DFT results

- bare Si(100)-p(2×2) with buckled dimers, reaction Si(OEt)4 → Si(OEt)3* + OEt* (dissociative adsorption), simulation cell of area 1.18 nm²: r2SCAN+rVV10 length of the new Si-Si bond in the product 2.35 Å, d_O–Si (newly formed bond, final state) 1.66 Å